DFT results

Crystal; Symmetry; Case; Method; Remark; Result
CsCuO; Cmcm; temperature: 300, bands: hse06, carriers: holes, doping: 19; AMSET without the carriers' screening of phonons (r2SCAN's bands fitted to HSE06's, with spin-orbit coupling); -; "mobility of holes at 300 K by AMSET 4 cm²/(V s); mobility of holes at 300 K by AMSET along the second-best axis 1 cm²/(V s); share of polar phonons in the pure crystal's scattering of holes at 300 K 98 %; rate at which polar phonons scatter holes in the pure crystal at 300 K 536.6 per ps; mobility with 10¹⁹ holes per cm³ at 300 K by AMSET 3 cm²/(V s); conductivity with 10¹⁹ holes per cm³ at 300 K by AMSET 5 S/cm"
WC-type TaAs; -; -; r2SCAN+rVV10; -; volume 17 Å³ per atom
Pb2FeOsO6; I4mm; -; hybrid DFT (HSE06); -; theoretical band gap 1.7 eV
TiWO2; Pmn21; -; DFT (r2SCAN); the magnetic order is undecided; "largest atomic moment 0.21 μB; magnetisation 0.04 T; size of the spin polarisation at Fermi level 53 %; lead of parallel spins over the best other order -0.2 meV per magnetic atom"